DFT results

Within DFT (r2SCAN), K5RbOTe2 (I4mm, no. 107) is found to have a highest Γ-point phonon frequency of the simulation cell of 333.1 cm^-1 and an alloy formation enthalpy from the Fm-3m parent compounds Rb6OTe2 and K6OTe2 of 2.531 meV/atom.

Within PET-OMat-S (machine-learned potential), AlInGaBAs4 (Pm, no. 6) (under an applied pressure of 3 GPa) (remark: without LO-TO splitting) is found to have a highest-frequency Γ mode without LO–TO splitting of 570 cm^-1.

RhCo3Pt2 intermetallic (P2/m, no. 10) was studied in DFT (PBEsol), where its atomic volume equals 13 Å³ per atom.

Within LAK, titanium tungsten indium carbide (TiWInC) (P63mc, no. 186) is found to have a formation enthalpy of -0.3 eV/atom.

CaAg4P2 (R-3m) was studied in MACE-MPA-0 (machine-learned potential), where its bulk elastic modulus equals 65 GPa.

Within DFT (PBEsol), CuAg (I41/amd) is found to have a frequency of the lowest Γ-point optical mode (negative values denote imaginary frequencies) of 123.2 cm^-1, an ab-plane electron-phonon resistivity at 300 K of 2.003 μΩ cm, a phonon contribution to the c-axis resistivity at 300 K of 2.103 μΩ cm, a λep of 0.148 and an electron mean free path at 300 K of 38.31 nm.

Within DFT (r2SCAN), aluminum tungsten oxide (Al6WO12) (R-3, no. 148) is found to have an atomic volume of 9 Å³ per atom.

ordered Si0.125Ge0.875 (P-4m2, no. 115) (uniaxially strained by -2% along [110]) was studied in DFT (PBEsol), where its strain energy per atom equals 2.706 meV/atom and its uniaxial stress σ (positive in tension) equals -1.887 GPa.

Ti2NSb (R3m, no. 160) was studied in DFT (LDA), where its electronic DOS in a window of about ±0.2 eV centered on the Fermi energy equals 0.497 states/eV per atom and its mean carrier speed at the Fermi energy equals 4.708 10⁵ m/s.

Hg4SSe3 (P-4m2) was studied in PET-MAD-S 1.6 (machine-learned potential), where its bulk elastic modulus equals 48 GPa.

NbAl intermetallic (P21/m, no. 11) was studied in SCAN+rVV10, where its atomic volume equals 17 Å³ per atom.

Within vdW-DF3-opt2, copper silicide (Cu5Si) (P-62m, no. 189) is found to have an electronic DOS in a window of about ±0.2 eV centered on the Fermi energy of 0.314 states/eV per atom.

Y2ZrAl6 intermetallic (P6/mmm, no. 191) (cell parameters taken from Sc2ZrAl6) was studied in DFT (PBEsol), where its room-temperature resistivity equals 14 μΩ cm.

Within AM05, ZrAgCu4 intermetallic (F-43m, no. 216) is found to have a calculated electronic band gap of 0.0 eV.

Within DFT (PBEsol), yttrium scandium indium nitride (YScIn2N4) (P4/mmm, no. 123) is found to have a modulus of rigidity (Hill average) of 113.5 GPa, a Hill-averaged Young's modulus of 280.9 GPa, an elastic stiffness c11 of 319.6 GPa, an elastic stiffness c12 of 108.6 GPa, an elastic stiffness c13 of 111.8 GPa and an elastic stiffness c33 of 300.6 GPa.

chalcopyrite AgAlS2 (I-42d) (+2.4% biaxial strain in the (001) plane) was studied in PET-OMAD-S (machine-learned potential), where its frequency of the lowest Γ-point optical mode (negative values denote imaginary frequencies) equals 35.34 cm^-1, its directionally averaged lattice thermal conductivity κL at 300 K equals 1.164 W m⁻¹ K⁻¹, its phonon thermal conductivity perpendicular to the c-axis at 300 K equals 1.205 W m⁻¹ K⁻¹, its c-axis lattice thermal conductivity at 300 K equals 1.083 W m⁻¹ K⁻¹ and its average κL at 300 K (isotopically pure) equals 1.168 W m⁻¹ K⁻¹.